Formula  Space group  System  Method  Remark  Result
rhombohedral Bi₂SSe₂  R3m, No. 160  2D sheet, 1 layer  HSE06+D3  -  average electron effective mass 0.13 m0
tetragonal Sn₃Pd₁₂W  P4/mmm, No. 123  neutral Pd-site vacancy (site 5 of 5), 32-atom cell  DFT-r2SCAN  -  near-Fermi-level density of states (DOS, window half-width ≈ 0.4 eV) 0.511 states/eV per atom
monoclinic ZnNi₈Co₂  C2/m, No. 12  (100) slab, 6.1 Å film  HISS  doubtful: the cells may be in different spin or electronic states, so their differences needn't come from the stated change  WF 4.00 eV
cubic IrWO₆  Fm-3m, No. 225  Mo at the W position, 1 in 4  BEEF-vdW  doubtful: a missing or small moment may come from starting with too little spin, or none  net magnetic moment of the simulation cell (spin only) 0.002 μB; maximum local spin moment 0.003 μB